crystal	space group	system	theory	density of states within about 0.2 eV of the Fermi level [states/eV per atom]
RuSi2Ti2	-	(100)-cut slab, thickness t ≈ 9 Å (ordered-cell indices), Hf substitution at the outermost Ti sites	HISS	0.321
ScIr2Ga4	R-3m	-	vdW-DF-cx	0.466
AgMgSc4	P4/mmm	-	r2SCAN	1.679
OTi3Zn2	-	(001)-cut slab, film thickness ~8 Å, plane indexed on the ordered lattice	r2SCAN	0.764